First-principles data

| formula | symmetry | theory | result |
|---|---|---|---|
| Cr3Mn3P2 | C2, no. 5 | r²SCAN | volume per atom 13.3 Å³ per atom |
| C10H6Cl6CoN2 | P-4b2 | r2SCAN+rVV10 | net magnetization 0.00 Bohr magnetons per atom |
| LaNiN3 | Cmmm, no. 65 | r²SCAN | density of states at the Fermi level 0.12 per eV per atom |
| Co2TaSe3 | P2_1/m, no. 11 | r2SCAN+rVV10 | DOS(EF) (with SOC) 0.04 per eV per atom |
| EuNi9Si2 | I4_1/amd, no. 141 | r²SCAN | volume magnetization μ0M 0.47 T; P(EF) 57 % |
| Ca2Pd5Ga5 | Pmmm, no. 47 | r²SCAN | volume per atom 17.8 Å³ per atom |
| Ag3Zr2F14 | P-1 | r²SCAN | stiffness matrix element C11 40.3 GPa; stiffness matrix element C12 29.3 GPa; stiffness matrix element C13 28.0 GPa; stiffness matrix element C22 65.6 GPa; stiffness matrix element C23 31.9 GPa; stiffness matrix element C33 79.3 GPa |
| RbAu3Tl4 | P4/mmm, no. 123 | r²SCAN | average Bader volume of Rb 27.3 Å3; average Bader volume of Au 29.4 Å3; average Bader volume of Tl 28.1 Å3 |
| Zr6OS | R-3, no. 148 | r²SCAN | stiffness matrix element C11 195 GPa; stiffness matrix element C12 92.8 GPa; stiffness matrix element C13 85.0 GPa; stiffness matrix element C33 187 GPa; stiffness matrix element C44 61.4 GPa; stiffness matrix element C14 -24.7 GPa |
| Y5MgZn6 | Immm | r²SCAN | bulk modulus 62 GPa |
| Y12Co6Pb | Im-3, no. 204 | r²SCAN | DOS(EF) (with SOC) 0.51 per eV per atom |
| ZnVP2O7 | P-1, no. 2 | HSE06 | theoretical electronic band gap 3.18 eV |